[DFT-r2SCAN] amorphous multicomponent oxide with In, Ga and Zn cations in a mole ratio of 1:3:6, O atom (bonded to 1 In, 1 Ga and 2 Zn; 3.46 Å from the defect) at an O vacancy with one H 4.0 Å away (charge -1; as H on metal; the missing O was bonded to 2 Ga and 2 Zn; the metals nearest to the vacant site are Ga at 1.3 Å, Zn at 1.8 Å, Zn at 2.0 Å, Zn at 3.1 Å and Ga at 3.6 Å) (remark: such values missed their lab check; a learned potential made the glass; metals trap two of the electrons, and in HSE06 such forms are almost never as stable as charge +1; includes a lasting rearrangement of the glass; the sign means little, as η is near 1): ¹⁷O quadrupole coupling C_Q (eQV_zz/h) = -1.05 MHz, η (EFG) = 0.95
[HSE06 on r2SCAN geometries] In2O3 in the amorphous state, O atom (bonded to 3 In; 3.13 Å from the defect) at interstitial H (charge +1; as a hydroxyl; nearest metals In at 2.4 Å, In at 2.6 Å, In at 2.7 Å, In at 2.9 Å and In at 3.0 Å) (remark: such values missed their lab check; a learned potential made the glass): ¹⁷O quadrupole coupling C_Q (eQV_zz/h) = 4.85 MHz